First-principles data

SiCl3F adsorbed on Si-terminated HfSi(210) (axes b < c < a)
functional: rev-vdW-DF2
d(Cl_ads–Hf_surf), shortest: 2.81 Å
fluorine–silicon bond length in the adsorbate: 1.59 Å
d_max(Si-Cl) within the adsorbate: 2.08 Å